{"compound": "amorphous indium-zinc oxide (1:2 In:Zn)", "system": "H atom (neighbours Zn at 1.75 Å (which has 3 O), Zn at 1.80 Å (3 O), In at 2.10 Å (5 O); nearest O at 2.67 and 2.69 Å) at an O vacancy holding two H (charge 0; as two H on metals; the missing O was bonded to 1 In and 3 Zn; nearest metals Zn at 1.9 Å, Zn at 2.0 Å, In at 2.1 Å, Zn at 2.7 Å and Zn at 2.9 Å)", "method": "HSE06 on r2SCAN geometries", "remark": "such values missed their lab check, which had only other elements; a learned potential made the glass", "quadrupole coupling C_Q of ²H [MHz]": -0.038, "field-gradient asymmetry η": 0.72}
{"compound": "amorphous-phase InGaZnO₄", "system": "H atom (neighbours Ga at 1.66 Å (which has 4 O), Zn at 1.77 Å (4 O); nearest O at 2.43 and 2.48 Å) at an O vacancy holding one H (charge -1; as H on metal; the missing O was bonded to 2 In and 1 Zn; nearest metals In at 1.8 Å, In at 1.9 Å, Zn at 2.2 Å, Ga at 2.8 Å and Ga at 3.0 Å)", "method": "HSE06 on r2SCAN geometries", "remark": "such values missed their lab check, which had only other elements; a learned potential made the glass; the structure isn't a minimum in HSE06; it may ionize in a larger cell; metals trap two of the electrons, and in HSE06 such forms are almost never as stable as charge +1", "quadrupole coupling C_Q of ²H [MHz]": 0.065, "field-gradient asymmetry η": 0.28}